Simulation summary

Formula & Symmetry & System & Theory & Bulk resistivity at room temperature [uOhm cm] \\
\hline
Ag$_3$B & P6$_3$22, No. 182 & - & DFT (r2SCAN) & 93.5 \\
Ru2PtNi & Cmmm & +2.4% biaxial strain in the (100) plane, other dimensions held & DFT (r2SCAN) & 20.8 \\